SrPtSi (space group P213), K substituting for Sr, 1 in 8 by PET-OMat-S (machine-learned potential) → ΔE_sub 1.46 eV
MnAl12 (space group Im-3, cubic), substitutional nickel on the aluminum site, site fraction 1/24 by PBEsol → ΔE_sub -0.31 eV